Computed values

According to LDA, a two-dimensional structure of Sn3TeSeS4 has a ΔE<sub>mix</sub> vs. isostructural 2D Sn<sub>3</sub>Se<sub>2</sub>S<sub>4</sub> and 2D Sn<sub>3</sub>Te<sub>2</sub>S<sub>4</sub> of 3.788 meV atom⁻¹.